Simulation summary

PBEsol predicts that Cu2 O10 Se2 Tl1 (C2/m) has a calculated electronic band gap of 0.00 eV.